{"formula": "ScZrRuRh", "sg": "F-43m", "xc": "DFT (r2SCAN)", "reflectivity for light of wavelength 450 nm [%]": 40, "reflectivity for light of wavelength 550 nm [%]": 46, "reflectivity for light of wavelength 633 nm [%]": 49, "reflectivity for light of wavelength 650 nm [%]": 50}
{"formula": "Ba2Cu3AgSb4", "sg": "P-4m2", "xc": "r²SCAN+rVV10", "reflectivity for light of wavelength 450 nm [%]": 47, "reflectivity for light of wavelength 550 nm [%]": 39, "reflectivity for light of wavelength 633 nm [%]": 34, "reflectivity for light of wavelength 650 nm [%]": 33}
{"formula": "Mg4Bi3", "sg": "I-43d", "xc": "r²SCAN+rVV10", "reflectivity for light of wavelength 450 nm [%]": 55, "reflectivity for light of wavelength 550 nm [%]": 52, "reflectivity for light of wavelength 633 nm [%]": 54, "reflectivity for light of wavelength 650 nm [%]": 54}
{"formula": "La2NSe", "sg": "R3m", "xc": "DFT (r2SCAN)", "reflectivity for light of wavelength 450 nm [%]": 24, "reflectivity for light of wavelength 550 nm [%]": 21, "reflectivity for light of wavelength 633 nm [%]": 23, "reflectivity for light of wavelength 650 nm [%]": 28}
{"formula": "Mg2Pd3Si2", "sg": "R3m", "xc": "DFT (r2SCAN)", "reflectivity for light of wavelength 450 nm [%]": 21, "reflectivity for light of wavelength 550 nm [%]": 65, "reflectivity for light of wavelength 633 nm [%]": 72, "reflectivity for light of wavelength 650 nm [%]": 72}
{"formula": "Y5P4O", "sg": "I4", "xc": "DFT (r2SCAN)", "reflectivity for light of wavelength 450 nm [%]": 31, "reflectivity for light of wavelength 550 nm [%]": 32, "reflectivity for light of wavelength 633 nm [%]": 31, "reflectivity for light of wavelength 650 nm [%]": 30}
{"formula": "EuPt2", "sg": "Fd-3m", "xc": "DFT (r2SCAN)", "reflectivity for light of wavelength 450 nm [%]": 56, "reflectivity for light of wavelength 550 nm [%]": 59, "reflectivity for light of wavelength 633 nm [%]": 61, "reflectivity for light of wavelength 650 nm [%]": 61}
{"formula": "AuSn3Te4", "sg": "R3m", "xc": "r²SCAN+rVV10", "reflectivity for light of wavelength 450 nm [%]": 59, "reflectivity for light of wavelength 550 nm [%]": 62, "reflectivity for light of wavelength 633 nm [%]": 61, "reflectivity for light of wavelength 650 nm [%]": 60}
{"formula": "Y2CrGaC", "sg": "P4/mmm", "xc": "DFT (r2SCAN)", "reflectivity for light of wavelength 450 nm [%]": 47, "reflectivity for light of wavelength 550 nm [%]": 50, "reflectivity for light of wavelength 633 nm [%]": 48, "reflectivity for light of wavelength 650 nm [%]": 48}
{"formula": "La5Bi4Se", "sg": "Immm", "xc": "r²SCAN+rVV10", "reflectivity for light of wavelength 450 nm [%]": 37, "reflectivity for light of wavelength 550 nm [%]": 37, "reflectivity for light of wavelength 633 nm [%]": 36, "reflectivity for light of wavelength 650 nm [%]": 36}
{"formula": "Ti2Ta6W", "sg": "P-3m1", "xc": "DFT (r2SCAN)", "reflectivity for light of wavelength 450 nm [%]": 45, "reflectivity for light of wavelength 550 nm [%]": 43, "reflectivity for light of wavelength 633 nm [%]": 55, "reflectivity for light of wavelength 650 nm [%]": 58}
{"formula": "Heusler CeAg2In", "xc": "DFT (r2SCAN)", "reflectivity for light of wavelength 450 nm [%]": 40, "reflectivity for light of wavelength 550 nm [%]": 43, "reflectivity for light of wavelength 633 nm [%]": 56, "reflectivity for light of wavelength 650 nm [%]": 59}